First-principles data

Task: estimate the PBEsol result for ordered W0.5Mo0.5O3 [No. 160] (at a pressure of 4 GPa).
Answer: minimum optical phonon frequency ω_min at the Γ point (imaginary modes negative) -80.95 cm-1

Q: What does PET-OMat-S (machine-learned potential) give for Ni3InSn2 [No. 191] (ε_biax = +3% in the (0001) plane, all other strains zero)?
A: The minimum optical phonon frequency ω_min at the Γ point (imaginary modes negative) is 68.81 cm-1.

Task: estimate the r2SCAN+D3(BJ) result for Sr2AuO2Br [No. 166].
Answer: minimum optical phonon frequency ω_min at the Γ point (imaginary modes negative) 54.56 cm-1, average ε∞ 3.697, isotropically averaged refractive index n(λ → ∞) 1.923 and birefringence (ne − no) -0.002

Task: estimate the LDA result for NbAu2 [P6/mmm].
Answer: minimum optical phonon frequency ω_min at the Γ point (imaginary modes negative) 47.30 cm-1

Q: What does HSE06 give for TaPd4 [No. 87]?
A: The minimum optical phonon frequency ω_min at the Γ point (imaginary modes negative) is 105.2 cm-1.

Q: What does PBEsol give for A15 vanadium-gallium (shear strain of +5.4% between the [110] and [001] directions)?
A: The minimum optical phonon frequency ω_min at the Γ point (imaginary modes negative) is 94.35 cm-1.

Q: What does PBEsol give for NbCoMo4 [No. 35] (ε_biax = +2.4% in the (001) plane, all other strains zero)?
A: The minimum optical phonon frequency ω_min at the Γ point (imaginary modes negative) is -58.83 cm-1.

Q: What does r2SCAN give for ordered Cs2CaTe1.5S0.5 [No. 8] (shear strain of +1.5% between the [001] and [010] directions)?
A: The minimum optical phonon frequency ω_min at the Γ point (imaginary modes negative) is 17.67 cm-1, the average ε∞ is 3.575 and the isotropically averaged refractive index n(λ → ∞) is 1.891.

Q: What does HSE06 give for CaPd2Ag4 [No. 139]?
A: The minimum optical phonon frequency ω_min at the Γ point (imaginary modes negative) is 58.83 cm-1.

Q: What does PET-OMat-S (machine-learned potential) give for LaRuSi3 [I4mm]?
A: The minimum optical phonon frequency ω_min at the Γ point (imaginary modes negative) is 125.5 cm-1.

Q: What does vdW-DF2 give for B19 WIr (biaxially strained by -2.25% in the (010) plane)?
A: The minimum optical phonon frequency ω_min at the Γ point (imaginary modes negative) is 90.25 cm-1.

Q: What does PET-OMat-S (machine-learned potential) give for SrCaSc4O8 [F-43m] (+0.75% biaxial strain in the (110) plane)?
A: The minimum optical phonon frequency ω_min at the Γ point (imaginary modes negative) is 135.8 cm-1.